Simulation summary

r2SCAN+U gives AcCoNaO4 (space group No. 11) a ⟨μ_spin(Co)⟩ including induced moments of 5 Bohr magnetons.
r2SCAN+rVV10 shifted to the HSE06 gap gives C28H34Cl4Cu2N4O2 (space group No. 1) a zero-frequency electronic refractive index of 1.80, an electronic contribution to the dielectric constant of 3.24, a refractive index at 589 nm of 1.87, a Δn(λ → ∞) of 0.403, an optical anisotropy Δn (589 nm) of 0.508 and an Abbe no. of 12.
DFT (r2SCAN) gives CaIrGeSi2 (space group I4mm) a DOS at the Fermi level (SOC included) of 0.36 per eV per atom.
DFT (r2SCAN) gives KBa2IrO4 (space group I4/mmm) an electron effective mass of 9.40 mₑ.
DFT (r2SCAN) predicts that Zr2GeAs (space group R-3m) has an electric field gradient (EFG) V_zz at zirconium nuclei of 0.00 ×10²¹ V/m², an electric field gradient (EFG) V_zz at germanium nuclei of -0.05 ×10²¹ V/m², an EFG asymmetry (Ge) of 0.00, a Ge quadrupolar coupling constant C_Q (absolute value) of 0.215 MHz, a Ge NQR frequency ν_NQR (highest line) of 0.036 MHz and an electric field gradient (EFG) V_zz at arsenic nuclei of -0.24 ×10²¹ V/m².
DFT (r2SCAN) predicts that MnCo4Ga3 (space group Pmmm) has a mean imaginary dielectric constant ε₂ due to interband transitions at wavelengths of 800 to 2500 nm of 28.
DFT (r2SCAN) predicts that Cu5Ga7Sr (space group No. 44) has a heat of formation of -0.20 eV atom⁻¹.
DFT (r2SCAN) predicts that MgZnAl3 (space group P21/m) has an imaginary dielectric function ε_2 (interband only) at 3 eV of 8.3 and an imaginary dielectric function ε_2 (interband only) at 5 eV of 1.7.
r2SCAN+rVV10 shifted to the HSE06 gap predicts that KS2Y (space group No. 166) has an ordinary-ray index of refraction at a wavelength of 589 nm of 2.27 and a refractive index along the c axis at 589 nm of 2.15.
DFT (r2SCAN) gives GeTi3 (space group No. 63) a plasma frequency of 1.79 eV, a r.m.s. Fermi speed of 2.11 ×10⁵ m/s, a ρ_0λ product of 34.9 ×10⁻¹⁶ Ω m², a minimum plasma frequency of 1.65 eV, a plasma frequency along the direction where it is highest of 1.87 eV and a ρ_0λ along the best axis of 31.5 ×10⁻¹⁶ Ω m².
DFT (r2SCAN) predicts that Ga2Mg3Zn (space group No. 72) has a shortest Zn–Ga bond length of 2.67 Å and a shortest Mg–Ga bond length of 2.75 Å.
r2SCAN+U shifted to the HSE06 gap predicts that CoNbO7Sr3 (space group No. 8) has a n(589 nm) for E ⊥ bc of 2.20, a n (E ∥ b, λ = 589 nm) of 2.28 and a refractive index along the c axis at 589 nm of 2.34.